DFT results

Formula & Space group & Theory & Calculated electronic band gap [eV] & experimental value \\
\hline
GeSi2O6 & C222 & GGA-PBE & 4.4 & - \\
BInN$_2$ & Pmm2, #25 & rev-vdW-DF2 & 0.8 & - \\
Ge$_2$PbSi & P$\bar{4}$m2, #115 & SCAN & 0.0 & - \\
cubic perovskite barium titanate & - & HSE & 3.1 & band gap 3.41 eV (thermal gap from high-temperature equilibrium conductivity (above 600 C), conductivity minimum vs PO2) \\